Relaxed structures from a DFT study of a neutral As atom on Si's site in clean Si(001)-2×1, strained by −1.5% in its plane

They can include metastable forms, forms that only their symmetry keeps from distorting, and reference structures, such as a clean host or a free molecule. Many lattices were held, and may come from another functional. Learned potentials proposed many of the starting structures, and made any amorphous part.

A slab (1 As, 32 H and 223 Si atoms, net moment 1 μB), relaxed in r2SCAN+rVV10 with the first 64 atoms held:
256
Lattice="15.1441 0 0 0 15.1441 0 0 0 32.5" pbc="T T F"
H 1.122 1.893 6
H 2.664 1.893 6
H 4.908 1.893 6
H 6.45 1.893 6
H 8.694 1.893 6
H 10.236 1.893 6
H 12.48 1.893 6
H 14.022 1.893 6
H 1.122 5.679 6
H 2.664 5.679 6
H 4.908 5.679 6
H 6.45 5.679 6
H 8.694 5.679 6
H 10.236 5.679 6
H 12.48 5.679 6
H 14.022 5.679 6
H 1.122 9.465 6
H 2.664 9.465 6
H 4.908 9.465 6
H 6.45 9.465 6
H 8.694 9.465 6
H 10.236 9.465 6
H 12.48 9.465 6
H 14.022 9.465 6
H 1.122 13.251 6
H 2.664 13.251 6
H 4.908 13.251 6
H 6.45 13.251 6
H 8.694 13.251 6
H 10.236 13.251 6
H 12.48 13.251 6
H 14.022 13.251 6
Si 0 1.893 6.98
Si 3.786 1.893 6.98
Si 7.572 1.893 6.98
Si 11.358 1.893 6.98
Si 0 5.679 6.98
Si 3.786 5.679 6.98
Si 7.572 5.679 6.98
Si 11.358 5.679 6.98
Si 0 9.465 6.98
Si 3.786 9.465 6.98
Si 7.572 9.465 6.98
Si 11.358 9.465 6.98
Si 0 13.251 6.98
Si 3.786 13.251 6.98
Si 7.572 13.251 6.98
Si 11.358 13.251 6.98
Si 0 0 8.354
Si 3.786 0 8.354
Si 7.572 0 8.354
Si 11.358 0 8.354
Si 0 3.786 8.354
Si 3.786 3.786 8.354
Si 7.572 3.786 8.354
Si 11.358 3.786 8.354
Si 0 7.572 8.354
Si 3.786 7.572 8.354
Si 7.572 7.572 8.354
Si 11.358 7.572 8.354
Si 0 11.358 8.354
Si 3.786 11.358 8.354
Si 7.572 11.358 8.354
Si 11.358 11.358 8.354
Si 1.893 0 9.72
Si 5.679 0 9.727
Si 9.465 0 9.72
Si 13.251 0 9.728
Si 1.893 3.786 9.72
Si 5.679 3.786 9.727
Si 9.465 3.786 9.72
Si 13.251 3.786 9.727
Si 1.893 7.572 9.72
Si 5.679 7.572 9.727
Si 9.465 7.572 9.72
Si 13.251 7.572 9.727
Si 1.893 11.358 9.72
Si 5.679 11.358 9.727
Si 9.465 11.358 9.72
Si 13.251 11.358 9.727
Si 1.892 1.893 11.088
Si 5.679 1.893 11.102
Si 9.466 1.893 11.088
Si 13.251 1.894 11.103
Si 1.892 5.679 11.088
Si 5.679 5.679 11.101
Si 9.466 5.679 11.088
Si 13.251 5.679 11.102
Si 1.892 9.465 11.088
Si 5.679 9.465 11.101
Si 9.465 9.465 11.088
Si 13.251 9.465 11.102
Si 1.892 13.251 11.088
Si 5.679 13.251 11.102
Si 9.466 13.251 11.088
Si 13.251 13.25 11.102
Si 0.008 1.893 12.468
Si 3.778 1.892 12.466
Si 7.58 1.892 12.467
Si 11.35 1.894 12.469
Si 0.007 5.678 12.468
Si 3.778 5.678 12.466
Si 7.58 5.677 12.467
Si 11.35 5.678 12.468
Si 0.007 9.465 12.468
Si 3.778 9.466 12.466
Si 7.58 9.466 12.467
Si 11.35 9.465 12.468
Si 0.008 13.25 12.468
Si 3.778 13.252 12.467
Si 7.58 13.251 12.467
Si 11.35 13.25 12.469
Si 0.013 -0.001 13.839
Si 3.775 0 13.839
Si 7.588 -0.001 13.84
Si 11.348 0 13.84
Si 0.009 3.786 13.841
Si 3.77 3.786 13.839
Si 7.583 3.785 13.839
Si 11.342 3.787 13.842
Si 0.013 7.571 13.84
Si 3.775 7.572 13.837
Si 7.589 7.571 13.837
Si 11.349 7.572 13.84
Si 0.009 11.357 13.841
Si 3.769 11.358 13.839
Si 7.583 11.358 13.84
Si 11.343 11.357 13.842
Si 1.895 0 15.236
Si 5.682 -0.001 15.185
Si 9.469 -0.001 15.238
Si 13.253 0 15.187
Si 1.89 3.784 15.24
Si 5.675 3.779 15.183
Si 9.46 3.783 15.241
Si 13.247 3.784 15.189
Si 1.896 7.572 15.237
Si 5.683 7.571 15.181
Si 9.468 7.571 15.238
Si 13.254 7.572 15.189
Si 1.89 11.359 15.239
Si 5.675 11.364 15.184
Si 9.461 11.359 15.241
Si 13.247 11.359 15.189
Si 5.678 1.89 16.55
Si 5.681 5.677 16.539
Si 5.681 9.466 16.538
Si 1.889 1.891 16.622
Si 9.467 1.89 16.624
Si 13.248 1.891 16.55
Si 1.887 5.681 16.622
Si 9.471 5.68 16.623
Si 13.251 5.678 16.55
Si 1.887 9.463 16.622
Si 9.471 9.463 16.624
Si 13.251 9.465 16.55
Si 1.888 13.253 16.622
Si 5.678 13.254 16.551
Si 9.467 13.252 16.624
Si 13.248 13.252 16.551
Si 3.83 9.485 17.95
Si 3.82 1.886 17.955
Si 7.534 1.886 17.957
Si 11.396 1.891 17.963
Si 15.103 1.889 17.959
Si 3.83 5.658 17.95
Si 7.53 5.659 17.953
Si 11.398 5.673 17.964
Si 15.105 5.676 17.962
Si 7.53 9.484 17.953
Si 11.398 9.468 17.964
Si 15.105 9.467 17.963
Si 3.82 13.257 17.955
Si 7.535 13.257 17.957
Si 11.395 13.251 17.963
Si 15.104 13.254 17.959
Si 3.815 0 19.336
Si 7.497 -0.001 19.339
Si 11.391 -0.001 19.337
Si 15.06 0 19.337
Si 3.855 3.774 19.333
Si 7.546 3.775 19.334
Si 11.434 3.782 19.339
Si 15.101 3.781 19.331
Si 3.773 7.572 19.289
Si 7.557 7.571 19.296
Si 11.4 7.571 19.328
Si 15.065 7.572 19.333
Si 3.855 11.369 19.333
Si 7.546 11.368 19.334
Si 11.434 11.36 19.34
Si 15.101 11.362 19.331
Si 1.862 -0.001 20.595
Si 9.442 0 20.601
Si 1.909 3.778 20.589
Si 9.49 3.781 20.603
Si 1.863 7.572 20.61
Si 9.462 7.571 20.616
Si 1.909 11.364 20.589
Si 9.489 11.36 20.602
Si 5.649 -0.001 20.812
Si 13.219 0 20.822
Si 5.707 3.771 20.799
Si 13.277 3.784 20.821
As 5.656 7.571 20.811
Si 13.225 7.572 20.824
Si 5.706 11.372 20.799
Si 13.277 11.359 20.821
Si 1.888 1.892 21.944
Si 1.894 5.667 21.936
Si 9.475 5.672 21.947
Si 1.893 9.476 21.937
Si 9.475 9.469 21.949
Si 1.887 13.251 21.944
Si 9.46 13.252 21.948
Si 9.461 1.89 21.952
Si 5.679 1.889 22.235
Si 13.244 1.892 22.235
Si 13.25 5.676 22.232
Si 13.25 9.467 22.233
Si 5.678 13.254 22.235
Si 13.245 13.251 22.235
Si 5.69 5.622 22.264
Si 5.69 9.521 22.264
Si 0.097 1.781 23.493
Si 7.671 1.777 23.495
Si 3.681 2.003 23.484
Si 11.25 2.004 23.498
Si 3.672 5.569 23.486
Si 11.259 5.572 23.497
Si 0.107 5.782 23.482
Si 7.697 5.8 23.491
Si 7.696 9.341 23.491
Si 0.106 9.359 23.484
Si 3.672 9.574 23.487
Si 11.259 9.574 23.499
Si 3.68 13.141 23.485
Si 11.248 13.144 23.493
Si 0.098 13.36 23.493
Si 7.67 13.365 23.492
Si 2.798 0 24.233
Si 10.368 0.002 24.239
Si 0.99 3.781 24.232
Si 8.546 3.78 24.232
Si 0.99 11.36 24.234
Si 8.543 11.361 24.232
Si 2.81 7.571 24.25
Si 10.385 7.573 24.251
Si 3.209 3.782 24.982
Si 10.757 3.79 24.981
Si 0.591 7.569 24.969
Si 8.165 7.57 24.999
Si 3.208 11.362 24.982
Si 10.754 11.358 24.978
Si 0.587 15.142 24.979
Si 8.155 15.142 24.987

A slab (1 As, 32 H and 223 Si atoms, net moment 1 μB), relaxed in r2SCAN+rVV10 with the first 64 atoms held:
256
Lattice="15.1441 0 0 0 15.1441 0 0 0 32.5" pbc="T T F"
H 1.122 1.893 6
H 2.664 1.893 6
H 4.908 1.893 6
H 6.45 1.893 6
H 8.694 1.893 6
H 10.236 1.893 6
H 12.48 1.893 6
H 14.022 1.893 6
H 1.122 5.679 6
H 2.664 5.679 6
H 4.908 5.679 6
H 6.45 5.679 6
H 8.694 5.679 6
H 10.236 5.679 6
H 12.48 5.679 6
H 14.022 5.679 6
H 1.122 9.465 6
H 2.664 9.465 6
H 4.908 9.465 6
H 6.45 9.465 6
H 8.694 9.465 6
H 10.236 9.465 6
H 12.48 9.465 6
H 14.022 9.465 6
H 1.122 13.251 6
H 2.664 13.251 6
H 4.908 13.251 6
H 6.45 13.251 6
H 8.694 13.251 6
H 10.236 13.251 6
H 12.48 13.251 6
H 14.022 13.251 6
Si 0 1.893 6.98
Si 3.786 1.893 6.98
Si 7.572 1.893 6.98
Si 11.358 1.893 6.98
Si 0 5.679 6.98
Si 3.786 5.679 6.98
Si 7.572 5.679 6.98
Si 11.358 5.679 6.98
Si 0 9.465 6.98
Si 3.786 9.465 6.98
Si 7.572 9.465 6.98
Si 11.358 9.465 6.98
Si 0 13.251 6.98
Si 3.786 13.251 6.98
Si 7.572 13.251 6.98
Si 11.358 13.251 6.98
Si 0 0 8.354
Si 3.786 0 8.354
Si 7.572 0 8.354
Si 11.358 0 8.354
Si 0 3.786 8.354
Si 3.786 3.786 8.354
Si 7.572 3.786 8.354
Si 11.358 3.786 8.354
Si 0 7.572 8.354
Si 3.786 7.572 8.354
Si 7.572 7.572 8.354
Si 11.358 7.572 8.354
Si 0 11.358 8.354
Si 3.786 11.358 8.354
Si 7.572 11.358 8.354
Si 11.358 11.358 8.354
Si 1.893 0 9.72
Si 5.679 0 9.726
Si 9.465 0 9.719
Si 13.251 0 9.727
Si 1.893 3.784 9.72
Si 5.681 3.781 9.728
Si 9.463 3.781 9.721
Si 13.251 3.784 9.728
Si 1.893 7.572 9.721
Si 5.68 7.572 9.723
Si 9.464 7.572 9.716
Si 13.251 7.572 9.728
Si 1.893 11.36 9.72
Si 5.681 11.363 9.728
Si 9.463 11.363 9.721
Si 13.251 11.36 9.728
Si 1.891 1.892 11.089
Si 5.676 1.891 11.105
Si 9.468 1.89 11.091
Si 13.252 1.892 11.103
Si 1.888 5.678 11.087
Si 5.661 5.683 11.098
Si 9.483 5.683 11.085
Si 13.255 5.678 11.1
Si 1.888 9.466 11.087
Si 5.66 9.461 11.098
Si 9.482 9.461 11.085
Si 13.255 9.466 11.1
Si 1.891 13.252 11.089
Si 5.676 13.253 11.105
Si 9.468 13.253 11.092
Si 13.252 13.252 11.103
Si 7.579 5.626 12.438
Si 7.579 9.517 12.438
Si 0.007 1.891 12.47
Si 3.775 1.89 12.469
Si 7.58 1.89 12.464
Si 11.352 1.889 12.47
Si 0.007 5.676 12.471
Si 3.769 5.67 12.472
Si 11.358 5.67 12.473
Si 0.007 9.467 12.471
Si 3.769 9.473 12.472
Si 11.358 9.473 12.473
Si 0.008 13.252 12.47
Si 3.775 13.254 12.47
Si 7.579 13.253 12.465
Si 11.352 13.254 12.47
Si 0.015 -0.001 13.843
Si 3.773 0 13.845
Si 7.587 -0.001 13.848
Si 11.349 0 13.846
Si 0.01 3.783 13.842
Si 3.764 3.78 13.845
Si 11.347 3.779 13.845
Si 0.016 7.571 13.839
Si 3.764 7.572 13.828
As 7.589 7.571 13.846
Si 11.361 7.572 13.83
Si 0.01 11.36 13.843
Si 3.764 11.364 13.845
Si 11.347 11.364 13.845
Si 7.582 3.772 13.863
Si 7.581 11.371 13.863
Si 1.894 0 15.243
Si 5.68 0 15.19
Si 9.469 -0.001 15.244
Si 13.255 0 15.191
Si 1.886 3.783 15.245
Si 5.666 3.777 15.193
Si 9.469 3.777 15.246
Si 13.25 3.783 15.193
Si 5.63 7.572 15.231
Si 13.259 7.572 15.199
Si 1.886 11.36 15.246
Si 5.666 11.366 15.193
Si 9.469 11.365 15.246
Si 13.25 11.36 15.192
Si 1.893 7.571 15.25
Si 9.525 7.571 15.285
Si 1.891 1.89 16.629
Si 5.678 1.887 16.559
Si 9.464 1.887 16.635
Si 13.251 1.891 16.555
Si 1.891 5.675 16.628
Si 5.685 5.66 16.565
Si 9.458 5.659 16.64
Si 13.252 5.676 16.555
Si 1.891 9.467 16.628
Si 5.685 9.482 16.565
Si 9.458 9.482 16.64
Si 13.252 9.468 16.554
Si 1.891 13.253 16.629
Si 5.678 13.257 16.56
Si 9.464 13.255 16.634
Si 13.251 13.252 16.555
Si 3.821 1.891 17.965
Si 7.532 1.889 17.967
Si 11.398 1.892 17.965
Si 15.106 1.891 17.964
Si 3.819 5.681 17.966
Si 7.533 5.679 17.979
Si 11.4 5.681 17.968
Si 15.106 5.678 17.967
Si 3.818 9.461 17.967
Si 7.533 9.462 17.98
Si 11.4 9.461 17.967
Si 15.105 9.464 17.966
Si 11.397 13.25 17.965
Si 3.82 13.252 17.965
Si 7.533 13.252 17.967
Si 15.106 13.252 17.964
Si 3.821 -0.001 19.339
Si 7.495 -0.001 19.344
Si 11.392 -0.001 19.337
Si 15.065 0 19.338
Si 3.865 3.783 19.338
Si 7.536 3.779 19.343
Si 11.43 3.784 19.34
Si 15.108 3.784 19.337
Si 3.822 7.571 19.341
Si 11.389 7.571 19.342
Si 15.064 7.572 19.339
Si 3.865 11.359 19.337
Si 7.535 11.362 19.342
Si 11.43 11.358 19.34
Si 15.107 11.359 19.336
Si 7.495 7.57 19.354
Si 1.868 0 20.595
Si 9.443 0.001 20.6
Si 1.916 3.788 20.594
Si 9.486 3.787 20.603
Si 1.867 7.572 20.596
Si 9.444 7.572 20.61
Si 1.916 11.356 20.594
Si 9.485 11.354 20.602
Si 5.65 -0.001 20.824
Si 13.222 0 20.819
Si 5.705 3.785 20.823
Si 13.277 3.787 20.819
Si 5.648 7.571 20.83
Si 13.222 7.572 20.822
Si 5.704 11.356 20.823
Si 13.277 11.356 20.818
Si 1.894 1.894 21.942
Si 9.464 1.892 21.949
Si 1.894 5.679 21.943
Si 1.894 9.465 21.944
Si 1.894 13.25 21.94
Si 9.464 13.251 21.942
Si 9.466 5.677 21.951
Si 9.466 9.465 21.955
Si 5.681 1.892 22.235
Si 13.246 1.893 22.229
Si 5.681 5.675 22.237
Si 13.248 5.678 22.231
Si 5.68 9.466 22.238
Si 13.247 9.465 22.231
Si 5.68 13.249 22.234
Si 13.246 13.251 22.228
Si 0.1 1.782 23.482
Si 7.676 1.781 23.493
Si 3.683 2.005 23.488
Si 11.254 2.005 23.491
Si 3.682 5.57 23.489
Si 11.255 5.57 23.489
Si 0.101 5.789 23.483
Si 7.677 5.786 23.492
Si 0.1 9.352 23.484
Si 7.675 9.352 23.494
Si 3.682 9.575 23.49
Si 11.256 9.576 23.493
Si 3.682 13.141 23.487
Si 11.252 13.143 23.485
Si 0.101 13.358 23.481
Si 7.678 13.358 23.488
Si 2.8 0.001 24.231
Si 10.374 0.002 24.232
Si 0.981 3.785 24.23
Si 8.557 3.784 24.236
Si 2.796 7.573 24.236
Si 10.383 7.573 24.241
Si 0.981 11.355 24.23
Si 8.556 11.354 24.235
Si 3.193 3.787 24.977
Si 10.77 3.788 24.979
Si 0.58 7.57 24.976
Si 8.167 7.568 24.978
Si 3.193 11.359 24.976
Si 10.77 11.362 24.977
Si 0.585 15.141 24.968
Si 8.161 15.139 24.979
